Calculated properties

When scission of surface-bound Rh(CH₃)(CO)₂ into surface-bound Rh(CO)₂ and CH₃ on Rh(111) is calculated with rev-vdW-DF2, the Rh-C distance in the transition state (breaking bond) is 2.44 Å, the magnitude of the transition state's imaginary frequency (rigid slab) is 58 cm-1, the net Bader charge on the adsorbate in the transition state is -0.49 e and the zero-point correction to the forward barrier is -0.06 eV.

When the elementary step Rh(CO)* → Rh* + CO* on the Al/Rh-terminated RhAl(110) slab is calculated with rev-vdW-DF2, the Rh-C distance in the transition state (breaking bond) is 2.50 Å, the magnitude of the transition state's imaginary frequency (rigid slab) is 147 cm-1, the net Bader charge on the adsorbate in the transition state is -1.20 e and the zero-point correction to the forward barrier is -0.03 eV.